Calculated properties

At the PBEsol level, the tetragonal Y₂CuGa(110) surface (space group No. 123) (d_slab = 7.3 Å) shows a density of states within about 0.2 eV of the Fermi level of 0.794 states/eV per atom. At the PBEsol level, the (001) surface of FeAs4 (space group C2/m) (9.3 Å film) shows a density of states within about 0.2 eV of the Fermi level of 0.556 states/eV per atom. According to vdW-DF3-opt2, the orthorhombic SrPdIn(001) surface (space group No. 62) (d_slab = 16.9 Å) has a density of states within about 0.2 eV of the Fermi level of 0.604 states/eV per atom. At the PBEsol level, the tetragonal CaSc₂Pd₂(100) surface (space group No. 127) (d_slab = 3.9 Å) shows a density of states within about 0.2 eV of the Fermi level of 1.120 states/eV per atom.